DFT results

Formula & Functional & Remark & Result & measured \\
\hline
P21212 Pd7Se4(010) on P-3m1 BaMg2P2(10-11) & r2SCAN+rVV10 with HSE06 band edges & this method failed a lab check: a barrier's change between two metals on one substrate & electron barrier 1.11 eV; hole barrier 0.65 eV & - \\
LaRh2 on Si(110) & r²SCAN & - & interface energy -0.83 J/m² & - \\
crystalline Ru3W on amorphous Al2O3 with 2 O/nm² between them & r²SCAN & a learned potential made the glass; this method failed its lab check & effective work function 4.739 eV & - \\
Ge/Hg0.0625Zn0.9375Se on GaAs(110) & HSE06 + SOC & - & hole barrier from the first layer into the second 1.396 eV; theoretical first layer's gap 0.711 eV; theoretical second layer's gap 2.078 eV & - \\
ZnSnAs$_{2}$(100)/cubic CdSe(100), lattice match 3 & r2SCAN+rVV10 & - & shortest distance across 2.50 Å & - \\
P63/mmc V2GaC(0001) on P4/nmm HfSiS(001) & r2SCAN+rVV10 & - & work of separation 2.94 J/m²; shortest distance across 2.35 Å; contact potential 0.09 eV & - \\
PdGa$_{5}$/6H-SiC(000-1) & r²SCAN & - & interface energy 1.39 J/m² & - \\
P63mc GaN(11-20) on Pnna BiNbO4(010) & r2SCAN+rVV10 & - & work of separation 1.17 J/m²; shortest distance across 1.99 Å; interface dipole 2.14 eV & - \\
Mo$_{3}$S$_{4}$/6H-SiC(0001) & r²SCAN & - & interface energy 2.08 J/m² & - \\
Ni$_{3}$Si/SiGe(110) & r2SCAN with HSE06 band edges & - & electron barrier 0.67 eV; hole barrier 0.37 eV & - \\
film of Ba$_{2}$Nb$_{5}$O$_{9}$(001) on hexagonal Si$_{3}$N$_{4}$(10-10) & r2SCAN+rVV10 with HSE06 band edges & this method failed a lab check: a barrier's change between two metals on one substrate & electron barrier 3.54 eV; hole barrier 2.25 eV & - \\
Ni3Hf on amorphous SiO2 & r2SCAN with HSE06 band edges & a learned potential made the glass; doubtful & hole barrier 5.057 eV & - \\
LaZn(100)/SnF$_{3}$(100) & r2SCAN+rVV10 & - & shortest distance across 2.29 Å; interface dipole -1.58 eV & - \\
P42/mnm RuO2(100) on Fd-3m La2Zr2O7(110) & r2SCAN+rVV10 with HSE06 band edges & this method failed a lab check: a barrier's change between two metals on one substrate & electron barrier 3.18 eV; hole barrier 2.36 eV & - \\
film of GaAs(100) on InGaP$_{2}$(001) [zincblende (100)], lattice match 4 & r2SCAN+rVV10 with HSE06 band edges & not checked against measurements & valence offset (film less substrate) 0.40 eV; conduction offset (film less substrate) -0.08 eV & the interface of GaAs with Ga0.5In0.5P: conduction band offset 0.1 eV (Ga0.5In0.5P's edge is the higher, film, random alloy, type I, approximate, high-pressure photoluminescence); the interface of In0.5Ga0.5P with GaAs: valence band offset 0.24 eV (in size, capacitance profiling) \\
monolayer SnS$_{2}$/Al(100) & r2SCAN+rVV10 & the sheet didn't stay whole & unrelaxed work of separation 7.218 J/m²; spacing 1.297 Å; work function of the contact 4.363 eV; change of vacuum level on adding the sheet 0.677 eV & - \\